Computed values

When Cu4HfTe4 (space group I-42m) is calculated with r²SCAN+rVV10, the rms displacement along one axis at 298 K (Cu) is 0.118 Å, the rms displacement along one axis at 298 K (Hf) is 0.080 Å and the rms displacement along one axis at 298 K (Te) is 0.099 Å. When Ba4TeSeS2 (space group P2/m) is calculated with r²SCAN+rVV10, the rms displacement along one axis at 298 K (Ba) is 0.105 Å, the rms displacement along one axis at 298 K (Te) is 0.103 Å, the rms displacement along one axis at 298 K (Se) is 0.110 Å and the rms displacement along one axis at 298 K (S) is 0.109 Å. When MgSbF6 (space group R-3) is calculated with r2SCAN, the rms displacement along one axis at 298 K (Mg) is 0.095 Å, the rms displacement along one axis at 298 K (Sb) is 0.090 Å and the rms displacement along one axis at 298 K (F) is 0.137 Å. We ran r2SCAN on SrGe2P2 (space group P42mc) and found that its rms displacement along one axis at 298 K (Sr) is 0.124 Å, its rms displacement along one axis at 298 K (Ge) is 0.089 Å and its rms displacement along one axis at 298 K (P) is 0.101 Å. We ran r2SCAN on ZnAl10O16 (space group R3m) and found that its rms displacement along one axis at 298 K (Zn) is 0.063 Å, its rms displacement along one axis at 298 K (Al) is 0.057 Å and its rms displacement along one axis at 298 K (O) is 0.062 Å. We ran r²SCAN+rVV10 on Sr2Ca2BiSbO (space group I4mm) and found that its rms displacement along one axis at 298 K (Sr) is 0.102 Å, its rms displacement along one axis at 298 K (Ca) is 0.092 Å, its rms displacement along one axis at 298 K (Bi) is 0.090 Å, its rms displacement along one axis at 298 K (Sb) is 0.089 Å and its rms displacement along one axis at 298 K (O) is 0.104 Å. We ran r2SCAN on AuInS (space group P21/c) and found that its rms displacement along one axis at 298 K (Au) is 0.108 Å, its rms displacement along one axis at 298 K (In) is 0.110 Å and its rms displacement along one axis at 298 K (S) is 0.103 Å. When In2HfO5 (space group Pnma) is calculated with r2SCAN, the rms displacement along one axis at 298 K (In) is 0.076 Å, the rms displacement along one axis at 298 K (Hf) is 0.062 Å and the rms displacement along one axis at 298 K (O) is 0.089 Å. We ran r2SCAN on BiAlCrO6 (space group P42nm) and found that its rms displacement along one axis at 298 K (Bi) is 0.057 Å, its rms displacement along one axis at 298 K (Al) is 0.062 Å, its rms displacement along one axis at 298 K (Cr) is 0.056 Å and its rms displacement along one axis at 298 K (O) is 0.072 Å. When Sr2ZnBiAs (space group Cmc21) is calculated with r²SCAN+rVV10, the rms displacement along one axis at 298 K (Sr) is 0.112 Å, the rms displacement along one axis at 298 K (Zn) is 0.124 Å, the rms displacement along one axis at 298 K (Bi) is 0.104 Å and the rms displacement along one axis at 298 K (As) is 0.100 Å. We ran r2SCAN on AlNbO4 (space group C2/m) and found that its rms displacement along one axis at 298 K (Al) is 0.069 Å, its rms displacement along one axis at 298 K (Nb) is 0.059 Å and its rms displacement along one axis at 298 K (O) is 0.080 Å. When Ag6GeO4(SeO4) (space group I41/amd) is calculated with r2SCAN, the rms displacement along one axis at 298 K (Ag) is 0.119 Å, the rms displacement along one axis at 298 K (Ge) is 0.089 Å, the rms displacement along one axis at 298 K (Se) is 0.091 Å and the rms displacement along one axis at 298 K (O) is 0.123 Å. We ran r2SCAN on Ga2SiO4F2 (space group Pnma) and found that its rms displacement along one axis at 298 K (Ga) is 0.061 Å, its rms displacement along one axis at 298 K (Si) is 0.054 Å, its rms displacement along one axis at 298 K (O) is 0.068 Å and its rms displacement along one axis at 298 K (F) is 0.089 Å. When CrTeSe4 (space group P2/m) is calculated with r²SCAN+rVV10, the rms displacement along one axis at 298 K (Cr) is 0.091 Å, the rms displacement along one axis at 298 K (Te) is 0.101 Å and the rms displacement along one axis at 298 K (Se) is 0.100 Å. When BaLa2IrO6(O2) (space group P2/m) is calculated with r2SCAN, the rms displacement along one axis at 298 K (Ba) is 0.091 Å, the rms displacement along one axis at 298 K (La) is 0.075 Å, the rms displacement along one axis at 298 K (Ir) is 0.064 Å and the rms displacement along one axis at 298 K (O) is 0.089 Å. When HfZrN2 (space group P63/mmc) is calculated with r2SCAN, the rms displacement along one axis at 298 K (Hf) is 0.051 Å, the rms displacement along one axis at 298 K (Zr) is 0.046 Å and the rms displacement along one axis at 298 K (N) is 0.058 Å.